First-principles data

r²SCAN+rVV10//rev-vdW-DF2 gives the elementary step *Ru(tmm)(CO)3 → *Ru(CO)3 + *tmm over Ru(0001) (tmm: trimethylenemethane) (remark: the same calculation in rev-vdW-DF2 missed its lab check; DFT didn't follow the whole path) a barrier height from the adsorbed reactant to the transition state of 0.39 eV and an apparent activation energy relative to the gas-phase reactant of -3.60 eV.